Computed values

r2SCAN run on Fe1 La1 Mn1 P2 (I-4m2) finished: Drude plasma frequency = 1.51 eV, rms band velocity at the Fermi level = 2.00 ×10⁵ m/s, ρλ = 45.6 ×10⁻¹⁶ Ω m², minimum plasma energy ħω_p = 1.31 eV, largest intraband plasma frequency = 1.61 eV, ρλ along the most favorable axis = 42.3 ×10⁻¹⁶ Ω m²
r2SCAN run on Ba2 Mg1 O6 Sb1 (R-3m) finished: O spin moment magnitude (with SOC) = 0.16 μB, spin contribution to the total magnetic moment with SOC = 1.00 μB per formula unit
r2SCAN run on Li2O2 (P-62m) finished: ⟨V_Bader⟩(Li) = 2.8 Å^3, ⟨V_Bader⟩(O) = 13.2 Å^3
r2SCAN run on YNbSi (P4/nmm) finished: Drude plasma frequency = 3.59 eV, rms band velocity at the Fermi level = 5.41 ×10⁵ m/s, ρλ = 22.4 ×10⁻¹⁶ Ω m², minimum plasma energy ħω_p = 2.32 eV, largest intraband plasma frequency = 4.08 eV, ρλ along the most favorable axis = 17.9 ×10⁻¹⁶ Ω m²
r2SCAN run on Sc3Se4 (C2/m) finished: bulk resistivity times mean free path along the axis where the product is largest = 34.5 ×10⁻¹⁶ Ω m²
r2SCAN run on Ga4 Ir1 La2 Pt3 (P-4m2) finished: bulk resistivity times mean free path along the axis where the product is largest = 26.7 ×10⁻¹⁶ Ω m²
r2SCAN+rVV10 run on Br4 Li1 Na1 Pb1 (Imma) finished: formation energy = -1.43 eV per atom
r2SCAN run on Ti2C (dititanium carbide) (Pbcn) finished: occupation n_3d per Ti atom = 2.8, EF-referenced center of mass of the occupied Ti 3d partial DOS = -1.88 eV, occupation n_2p per C atom = 3.4, EF-referenced center of mass of the occupied C 2p partial DOS = -3.40 eV
r2SCAN run on F6 Ga1 Mg1 Tl1 (Imma) finished: CBM effective mass = 2.20 m_0
r2SCAN run on Al1 Ni2 Zn1 (Fm-3m) finished: interband contribution to ε2 at 0.5 eV = 7.0, interband contribution to ε2 at 0.75 eV = 4.3, interband contribution to ε2 at 1 eV = 6.1, interband contribution to ε2 at 1.25 eV = 8.3, interband contribution to ε2 at 1.5 eV = 9.9, interband contribution to ε2 at 2 eV = 9.1
r2SCAN+rVV10 run on La3 Se6 Ti1 (Cmc2_1) finished: spontaneous magnetization = 0.040 T
r2SCAN+rVV10 run on Bi7 La3 (Cmmm) finished: lightness (L*) = 82, CIE a* = 0.00, CIE 1976 b* coordinate = -2, colour coordinate C* (CIELAB) = 2